Calculated properties

Compound	Space group	Theory	K<sub>0</sub> [GPa]
LiAlSe2	R-3m	GGA-PBEsol	53